Within r2SCAN+U, Ba2Sr6Ti5Re3O24 (Cmm2) (remark: the magnetic order is undecided) is found to have a total magnetic moment per atom of 0.1 Bohr magnetons per atom.
In3Ti2N5 (P3) was studied in r2SCAN, where its formation energy from the elements equals -0.8 eV atom⁻¹.
GdAlO2 (P21/c) was studied in r2SCAN, where its formation energy from the elements equals -3.0 eV atom⁻¹.
Within r2SCAN, Hf5GaAs3 (P63/mcm) is found to have a formation energy from the elements of -0.8 eV atom⁻¹.
Within r2SCAN+rVV10, Cu2Ta2Se5 (Cmcm) is found to have a volume of 20 Å^3/atom.
the (310) Ta2CoB2 surface (P4/mbm) was studied in PBEsol, where its workfunction equals 4.5 eV.
Within r2SCAN+rVV10, the (1-10) surface of SbBr2Cl9 (P-1) is found to have a γ_surf of 0.1 J/m².
Within r2SCAN+DMFT at 600 K with a fixed double counting, paramagnetic, Fe3Rh4In (P4/mmm) (double counting: fixed, bands: r2scan, kelvin: 600) is found to have a charge gap of the paramagnetic DMFT solution of 0.0 eV, a largest long-lived local moment along one axis in paramagnetic DMFT of 2.86 μB and a largest instantaneous local magnetic moment along one axis from DMFT of 3.02 μB.
Cs3Mn3GaAsF9 (C222) was studied in r2SCAN, where its formation energy from the elements equals -2.6 eV atom⁻¹.
Within r2SCAN+U, CaLa3Mn2TiNbO12 (P21) is found to have a total magnetic moment per atom of 0.0 Bohr magnetons per atom.
Within r2SCAN+rVV10, Ru3Bi5 (P-1) is found to have a volume of 28 Å^3/atom.
CuSc2Te2F4 (Pmma) was studied in r2SCAN, where its volumetric mass density equals 4.78 g/cm3, its formation energy ΔEcp relative to the most competing phases equals 43 meV per atom, its energy of cohesion equals 4.99 eV atom⁻¹ and its total density of states (TDOS) at EF equals 0.21 per eV per atom.